Calculated properties

(010) K$_2$BeO$_2$ surface [P2$_1$/c, No. 14], 8.6 Å thick film; HSE; ionization energy 4.23 eV
Mg$_2$HgZnS$_4$ [P3m1, No. 156], point defect F$_{\mathrm{i}}^{0}$, 32-atom simulation cell; GGA-PBEsol (remark: doubtful: the moment doesn't fit the electron count, so bands are partly filled on this k-mesh); calculated widest gap near the Fermi level 1.342 eV; calculated gap between filled and empty levels 0.000 eV